Calculated properties

Crystal; Space group; System; Functional; Volume [Å³/atom]
Co4Pd; I4/mmm; -1.5% biaxial strain in the (100) plane; PBEsol; 11.2